Calculations on the (010) surface of Bi$_3$InS$_6$ (bismuth indium sulfide) [P2$_1$/m] (film 4.0 angstroms in thickness) with DFT-LDA yield an electron affinity of 4.32 eV.